First-principles data

Calculations on C on Si's site next to Ga on Si's site in 4H-SiC (P63mc) (in its lowest form at each charge) with DFT-HSE06 (remark: not checked against measurements) yield a lowest principal value of the elastic dipole (positive if it expands the crystal) (charge -1, Fermi level at the valence band top) of -10.2 eV, a middle principal value of the elastic dipole (positive if it expands the crystal) (charge -1, Fermi level at the valence band top) of -9.7 eV and a highest principal value of the elastic dipole (positive if it expands the crystal) (charge -1, Fermi level at the valence band top) of -4.6 eV.
Calculations on the first transition state in the aqueous cleavage of the Si-N bond of SiF2-NH in the ring SiF2NH(SiH2NH)3 (a cluster model of silicon nitride) by HF (3 further explicit waters, etchant at 1 mol/L, associative path; at this point: Si-F forms and H transfer) with ωB97M-V/SMD//B3LYP-D4 yield a Si-N Wiberg bond order (bond to the leaving group) of 0.79, an intrinsic atomic orbital charge on the central Si of 1.93 e, an intrinsic atomic orbital charge on the leaving N of -1.20 e and a Si-F Wiberg bond order (forming bond) of 0.15.
Calculations on a free-standing 1.1 nm thick (100) film of AuAl2 (Fm-3m) (7 atomic layers, both faces Al-terminated) with PBEsol on rescaled r2SCAN geometries yield a density of states at the Fermi level of 0.376 states/(eV atom).
With r2SCAN+rVV10, we obtain for a gain peak (mostly the symmetric C-H stretch of CH3 bonded to Si) in the infrared difference spectrum (after less before, reacting groups only, field normal to the surface, 20 cm-1 line width) of the step O-H* + SiMe3(NMe2) → O-SiMe3* + HNMe2 on silylated α-cristobalite SiO2(101) (OSiMe3 coverage 2.4 nm⁻², OH coverage 2.4 nm⁻²) (simulation cell of 1.6 nm²) (remark: such values missed their lab check in r2SCAN+rVV10; one of several forms of this termination; the product may have lower forms) a harmonic wavenumber of 3023 cm-1.
Calculations on a surface Mo atom (bonded to 10 Mo, and to Al of the adsorbate; level with the adsorbate-free surface's top heavy atom) beside intact adsorbed AlHMe2 on bare Mo(110) surface (adsorbed at a surface density of 0.89 × 10¹⁴ per cm²) with r2SCAN ΔSCF on r2SCAN+rVV10 geometries (remark: its lab check passed, but had no case like this; partly dissociated, with a bond stretched by over 18%; at best metastable, as a reacted form is lower) yield a core-level Mo 3d5/2 binding energy (from the Fermi level, calibrated to one measured line) of 227.60 eV, a core-level Mo 3d5/2 binding-energy shift (relative to the substrate's own line) of -0.30 eV, an initial-state part of the Mo 3d5/2 shift (relative to the substrate's own line) of -0.21 eV and a final-state (screening) part of the Mo 3d5/2 shift (relative to the substrate's own line) of -0.09 eV.
Calculations on the aqueous half-reaction [WOF2(OH)2]⁻ + H2O + e⁻ ⇌ [WF2(OH)4]²⁻ with ωB97M-V/C-PCM//B3LYP-D4 with no outer waters and a literature proton hydration energy (remark: the same calculation in ωB97M-V/SMD missed its lab check) yield a standard reduction potential vs SHE of -1.68 V.
With rev-vdW-DF2, we obtain for an ordered monolayer of the carboxylic acid C11H5F17O2 (R-COOH → RCOO* + ½ H2, R = 1H,1H,2H,2H-perfluorodecyl) on clean RuAl(110) (remark: this kind of calculation missed its lab check; r2SCAN+rVV10's magnetism here may be an artefact) a packing density with the lowest energy per molecule (out of 2.28, 2.66 and 3.19) of 2.66 molecules/nm².
Calculations on interfacial Zr in the Rh(111)/Ti-TiN(111) coincidence interface (Ti-terminated TiN) (area per solute 1.00 nm², supercell with 16:13 surface cells, rotation angle 13.9°, in-plane strains in TiN of -0.4% and -0.4%) with DFT-PBEsol (remark: not checked against measurements; an idealized interface, with no sites tried inside the TiN) yield a segregation energy from a substitutional site in bulk Rh (negative if bound) (most stable site) of -0.04 eV.
With r2SCAN+rVV10, we obtain for the reaction Al-N + HCl → Al-Cl + H-N of one molecule with one Al-N bond in Al3O3N glass (FS, typical bond of 1.89 Å, Al bonded to 2 O and 2 N, leaving N to 4 Al at 95°, 105° and 127° to it) (remark: a learned potential made the glass; other bonds change too; the molecule falls apart with no barrier) a distance from the attacked Al to the leaving N of 2.74 Å, a distance from the attacked Al to the molecule's Cl of 2.43 Å, a distance from the molecule's Cl to the transferred H of 2.50 Å and a distance from the leaving N to the transferred H of 1.02 Å.
With DFT-r2SCAN, we obtain for vacancy-trapped helium in tungsten (No. 223) (the lowest of the inequivalent W sites, vacancies in equilibrium, under 1 bar of He, if no compound forms) (remark: not checked against measurements) a log10 of the solubility in He atoms per host atom (100 °C) of -81.8, a log10 of the solubility in He atoms per host atom (400 °C) of -48.1 and a log10 of the solubility in He atoms per host atom (800 °C) of -32.4.
Calculations on a single Si adatom on monolayer MoTe2 with r2SCAN+rVV10 (remark: not checked against measurements; functionals disagree on its spin) yield an adsorption energy from the free atom (negative if bound) of -1.396 eV.
With DFT-HSE06, we obtain for oxygen interstitial close to the amorphous HfO2/amorphous InGaZnO4 interface (amorphous InGaZnO4 layer, 4.5 Å away from interface 2, bonded to 2 oxygen when the charge is +2, and to 1 indium and 2 zinc when it is -2) (remark: one site in one model; its depth differs with its charge) a net spin moment (charge state -1) of 1 μB, a length of the O atom's shortest bond, to Zn (charge state -1) of 1.915 Å, an intrinsic atomic orbital (IAO) charge of the O atom (charge state -1) of -0.98 e and a largest Hirshfeld spin of one atom, on O (charge state -1) of 0.61 μB.
With r2SCAN + T-matrix and Boltzmann transport, we obtain for B at an interstitial site (B_i) in rutile germanium dioxide (charge state +3, free-carrier scattering neglected, defect concentration 1 × 10²⁰ cm⁻³, directionally averaged) (remark: this method missed its lab check on dopants that give free carriers; the defect's scattering is probably a little low) a lattice thermal conductivity at 300 K (free paths limited by boundaries to 20 nm) of 12.0 W/(m K), a lattice thermal conductivity at 300 K (free paths limited by boundaries to 100 nm) of 19.5 W/(m K) and a lattice thermal conductivity at 300 K (free paths limited by boundaries to 1000 nm) of 29.1 W/(m K).
With TASK on r2SCAN geometries, we obtain for Mg-doped Si (Fd-3m, 3.9×10²⁰ cm⁻³, 0.781 at.% substitutional Mg) (periodic charge-neutral doping, pristine r2SCAN lattice constants, SOC not included) (remark: not checked against measurements; its carriers are neither clearly free nor bound; the valence band edge is ill-defined) a shift on doping of the lowest level into which the valence band edge splits (minority spin) of -0.204 eV, a spectral weight of the lowest level into which the valence band edge splits (minority spin) of 59 %, a shift on doping of the second-lowest level into which the valence band edge splits (minority spin) of 0.449 eV and a spectral weight of the second-lowest level into which the valence band edge splits (minority spin) of 39 %.
With PBEsol with a finer k-mesh on r2SCAN+rVV10 geometries, we obtain for a shorted capacitor of wurtzite AlN (0001) on Pt(111) and under Ti-ended TiN(111) (8 cation planes thick, fcc Pt and rock-salt TiN strained to fit the film, abrupt single-domain model, at the bottom electrode) (remark: the same calculation in r2SCAN+rVV10 missed its lab check; an electrode reconstructed; includes any change in the interface's bonding) a change in the electron barrier on polarization switching (pointing away from the electrode minus toward it) of -0.05 eV.
Calculations on a C atom (bonded to 2 H, O and C) of intact adsorbed EtOH on bare zinc-blende ZnS(110) (adsorbed at a surface density of 0.82 × 10¹⁴ per cm²) with r2SCAN on r2SCAN+rVV10 geometries yield a Bader charge of C (ground state) of 0.40 e, a Bader charge of C (with the core hole, counting its charge) of -0.60 e and an adsorbate's gain of Bader electrons with the core hole (which overstates the charge transfer) of 0.13.
With r2SCAN ΔSCF on r2SCAN+rVV10 geometries, we obtain for a surface O atom (bonded to H and 3 La; 0.4 Å above the adsorbate-free surface's top heavy atom) beside reacted acetylacetone (enol) (split into C5H7O2 (on La) and H (on O)) on bare hexagonal La2O3(0001) (coverage 0.83 per nm²) (remark: its lab check passed, but had no case like this; other products may be lower; a little less sure, as it converged slowly) a core-level O 1s binding energy (from the vacuum level of the adsorbate-free surface, calibrated to one measured line) of 535.81 eV.
Calculations on anatase (TiO2)_16 containing 1 substitutional C at Ti positions (stress-free, space group P1, the ideal anatase cell's axes a ≤ b) with r2SCAN+rVV10 (remark: this method missed its lab check; the cell is polar, so this may be a frozen ferroelectric's response) yield a soft-mode frequency along a of 268 cm-1, a soft-mode frequency along b of 250 cm-1, a soft-mode frequency along c of 328 cm-1, a soft-mode share of the ionic permittivity along a of 0.26, a soft-mode share of the ionic permittivity along b of 0.11 and a soft-mode share of the ionic permittivity along c of 0.16.
With DFT-r2SCAN, we obtain for a threefold-coordinated Si atom bonded to two O and one Si near the interface of SiO2 on Si0.75Ge0.25(110) strained to the in-plane lattice constant of Si (1.4 Å into the amorphous SiO2 from interface 1, total charge 0, reaction: Si• + H2S → Si-SH + H) (remark: one path at one site in one model; the bonds that change differ from those named; the released atom ends up bonded, not free; may include a change elsewhere in the stack; only H's modes are counted; not checked against measurements) a zero-point correction to the forward barrier (with hydrogen) of -0.089 eV, a zero-point correction to the forward barrier (with deuterium) of -0.063 eV, a zero-point correction to the reverse barrier (with hydrogen) of -0.096 eV, a zero-point correction to the reverse barrier (with deuterium) of -0.068 eV, a zero-point correction to the reaction energy (with hydrogen) of 0.007 eV and a zero-point correction to the reaction energy (with deuterium) of 0.005 eV.
With rev-vdW-DF2//r2SCAN+rVV10, we obtain for N2H4 adsorbed on the clean InP(110) surface (0.68 intact molecules per nm²) (remark: the same calculation in r2SCAN+rVV10 missed its lab check) an adsorption energy (negative if bound) of -1.20 eV.
With rev-vdW-DF2//r2SCAN+rVV10, we obtain for the reaction SiMe3(NMe2) → SiMe3* + NMe2* (dissociative adsorption) on bare Ru(0001) (1.01 nm² cell) (remark: not checked against measurements) a reaction energy (from the separated reactants to the product, at the best site found) of -1.74 eV.
With CCSD(T)//ωB97X-D3(BJ), we obtain for the gas-phase ion-pair formation e⁻ + TeMe(NHtBu) → TeMe⁻ + NHtBu⁺ (rearranged) + e⁻ (remark: not checked against measurements) a thermochemical threshold energy at 0 K of 5.43 eV.
Calculations on an O atom (in C6O5W; bonded to C; 5.2 Å above the adsorbate-free surface's top heavy atom; one of 2 alike) of reacted W(CO)6 (split into C6O5W (on Al and N) and O (on Al)) on pristine AlN(10-10) (adsorbed at a surface density of 1.08 × 10¹⁴ per cm²) with r2SCAN ΔSCF on r2SCAN+rVV10 geometries (remark: its lab check passed, but had no case like this; other products may be lower) yield a core-level O 1s binding energy (from the vacuum level of the adsorbate-free surface, calibrated to one measured line) of 537.92 eV.
Calculations on the complex formed by a substitutional Ga dopant and a substitutional Bi dopant (GaGe–BiGe) in alpha-germanium (at the measured lattice, charge 0, atom: Ge with 1 Ga at 2.40 Å and 3 Ge at 2.44 Å, 2.4 Å from the defect) with PBEsol ΔSCF on r2SCAN geometries (remark: such values missed their lab check; one k-point can split like atoms by about 0.3 eV) yield a core-level Ge 2p binding-energy shift (relative to the perfect crystal) of -0.24 eV.
With DFT-HSE06, we obtain for C on B's site next to Mg on B's site in h-BN (P63/mmc) (at the measured lattice, charge +1, spin 1/2, about C1 symmetry, nucleus: B with 3 N at 1.42 to 1.44 Å, 1.42 Å from the atom with the most spin) (remark: in a test radical the isotropic part was over 25% off the all-electron value) a principal ¹¹B hyperfine value (smallest in size) of -8.65 MHz, a principal ¹¹B hyperfine value (middle in size) of -18.0 MHz, a principal ¹¹B hyperfine value (largest in size) of -21.0 MHz and a core-polarization part of the isotropic ¹¹B hyperfine coupling of 1.02 MHz.
With DD-RSH-CAM + a hydrogenic model with r2SCAN's band mass, we obtain for As at an interstitial site (As_i) in inverse spinel zinc orthostannate (No. 91) (remark: a lower state may be missing; the host's gap may be too wide; this method missed its lab check) a transition level above valence band (+1/0) of 4.75 eV and a transition level below conduction band (+1/0) of 0.03 eV.
With B3LYP-D4/C-PCM, we obtain for the fifth transition state in the aqueous cleavage of the Si-N bond of Si(NH2)2(OH)-NHSiH3 (a cluster model of silicon nitride) by water (4 further explicit waters, in pure water, associative path; at this point: Si-N breaks) a Si-N distance (bond to the leaving group) of 2.415 Å and a magnitude of the imaginary frequency of 168 cm-1.
With harmonic transition-state theory on rev-vdW-DF2, we obtain for the reaction Ni(CH3CH(CH3)NCHCHNC(CH3)CH3)(iPr-dad)* → Ni(iPr-dad)* + CH3CH(CH3)NCHCHNC(CH3)CH3* on Ni/Si-terminated NiSi(010) (axes b < a < c) (iPr-dad: 1,4-diisopropyl-1,4-diazabutadiene) (remark: this method missed its lab check on barriers) a log10 of the forward rate constant in s⁻¹ (200 °C) of 10.7, a log10 of the forward rate constant in s⁻¹ (300 °C) of 11.1 and a log10 of the forward rate constant in s⁻¹ (400 °C) of 11.4.
Calculations on the gas-phase silylation reaction ZrCl4 + Si2Cl6 → Zr(SiCl3)Cl3 + SiCl4 with ωB97X-D3(BJ) yield a Zr-Cl distance (reacting bond in the first reactant) of 2.31 Å, a Zr-Cl Mayer bond order (reacting bond in the first reactant) of 1.12, a Hirshfeld charge on the Zr in the first reactant of 0.63 e, a Si-Si distance (reacting bond in the second reactant) of 2.31 Å, a Si-Si Mayer bond order (reacting bond in the second reactant) of 0.90 and a Hirshfeld charge on the Si at the reaction site in the second reactant of 0.24 e.
Calculations on the reactant complex of the gas-phase protolysis Hf(CH3O)2(NH2)2 + NH3 → Hf(CH3O)(NH2)3 + CH3OH (singlet) with r2SCAN-D4//ωB97X-D3(BJ) (remark: not checked against measurements) yield an enthalpy at 298 K relative to the separated reactants of -59.3 kJ/mol.
With r2SCAN+rVV10, we obtain for the ligand transfer F* + AlCl2(CH3) → Cl* + AlFCl(CH3), which hands Cl to a top Sn atom (originally bonded to 5 O and 1 F) on fluorinated rutile SnO2(110), with 9.3 F per nm² (1.29 nm² cell) (remark: this method missed its lab check on barriers; a lower path may exist; sensitive to the slab's thickness; the product has a lower form) an overall barrier (largest rise from any state to a later one, desorption included) of 3.07 eV.
With RPBE on r2SCAN geometries, we obtain for vacancy-mediated Mo diffusion in IrAl (No. 221) (Al-site substitutional–vacancy pair, vacancy also on the Al site) (remark: not checked against measurements; activation energies built on it missed their lab check) a migration barrier (in all three dimensions) of 3.12 eV and a top of the highest hop in which the guest moves (above the lowest guest-vacancy pair) of 3.12 eV.